With DFT (r2SCAN), we obtain for CaMgPtSn (Cmc21) an average interband dielectric loss factor ε″ over the 800–2500 nm band of 27.
Calculations on the 119Sn Mössbauer spectrum of Sn2InBa2 (C2/m) with DFT (r2SCAN) yield a ⟨δ⟩ relative to CaSnO3 or SnO2 of 2.12 mm/s.
Calculations on PtIrMg2 (P4/mmm) with DFT (r2SCAN) yield a real part ε1 of the complex permittivity for 633 nm light of -12 and a dielectric loss factor ε″ at 633 nm wavelength of 16.
Calculations on AgBa2As (R-3m) with r2SCAN+rVV10 yield a CBM effective mass of 0.37 mₑ.
With DFT (r2SCAN), we obtain for Sn2AgLa2 (C2/m) a 5d orbital population per La atom (occupied states) of 2.1, a centroid of the occupied La 5d PDOS (EF = 0) of -1.96 eV, a 4f orbital population per La atom (occupied states) of 0.1, a centroid of the occupied La 4f PDOS (EF = 0) of -1.47 eV, a 4d orbital population per Ag atom (occupied states) of 9.7 and a centroid of the occupied Ag 4d PDOS (EF = 0) of -5.25 eV.
Calculations on C6H14CuN4O12 (P-1) with r2SCAN+rVV10 yield a K/G of 2.14, a longitudinal wave speed cL of 4.41 km/s, a S-wave velocity VS of 2.37 km/s, a Debye sound velocity vD of 2.64 km/s, a Debye temperature of 385 K and a lower limit of lattice thermal conductivity of 1.2 W m⁻¹ K⁻¹.
With r2SCAN+U, we obtain for Fe5CaSr4O15 (P4/m) an average Bader charge of Sr of 1.63 e, an average Bader charge of Ca of 1.65 e, an average Bader charge of Fe of 1.97 e and an average Bader charge of O of -1.20 e.
With DFT (r2SCAN), we obtain for ZnAgBaF6 (C2) an elastic stiffness C11 of 78.3 GPa, an elastic stiffness C12 of 47.1 GPa, an elastic stiffness C13 of 45.6 GPa, an elastic stiffness C22 of 88.8 GPa, an elastic stiffness C23 of 45.6 GPa and an elastic stiffness C33 of 63.1 GPa.
With r2SCAN+rVV10 shifted to the HSE06 gap, we obtain for Cs2SiAs2 (Ibam) a computed optical absorption onset relative to Eg of 0.49 eV, a lowest photon energy with direct absorption coefficient α_dir ≥ 10 μm⁻¹ of 2.62 eV, a direct-transition absorption coefficient α(589 nm) of 0.00 per μm and a photovoltaic efficiency limit of a 0.5 μm film from direct optical transitions of 12.4 %.
With hybrid DFT (HSE06), we obtain for PSe (P2_1/c) a computed minimum direct band gap of 2.97 eV and a computed Eg (with SOC) of 2.88 eV.
With DFT (r2SCAN), we obtain for Rb2AgC2O6 (C2/m) a hole eff. mass (b direction) of 0.17 mₑ.
With r2SCAN+rVV10, we obtain for SnAuF6 (P-1) an E_form of -2.03 eV/atom.
With DFT (r2SCAN), we obtain for W2ErNaO8 (I-4) a CBM effective mass of 2.50 mₑ.
Calculations on LiHgPaCl6 (P-31c) with r2SCAN+rVV10 yield a principal component of the electric field gradient at the chlorine site of 3.30 ×10²¹ V/m², a η of the EFG at Cl of 0.90, an absolute value of eQV_zz/h at the chlorine nucleus of 6.52 MHz and a highest NQR transition frequency for Cl of 3.67 MHz.
With DFT (r2SCAN), we obtain for AlY5Si5 (Cmcm) an elastic stiffness C44 of 52.4 GPa, an elastic stiffness C55 of 83.5 GPa and an elastic stiffness C66 of 66.2 GPa.
With DFT (r2SCAN), we obtain for PdK3HS2O6Cl2 (Cmc2_1) a r2SCAN band gap before spin-orbit correction of 2.61 eV.